First-principles data

Calculations on Ge on Ni's site at the 1/2⟨110⟩ edge dislocation in Ni (space group Fm-3m) (Burgers vector 1/2⟨110⟩, line along ⟨112⟩, glide plane (111), one defect per 8.7 Å of line) with RPBE yield a dNN(Ge) in the bulk of 2.53 Å, a Lowdin charge of Ge, bulk of -0.77 e and a local magnetic moment of Ge in the bulk host (Hirshfeld partitioning) of 0.04 Bohr magnetons.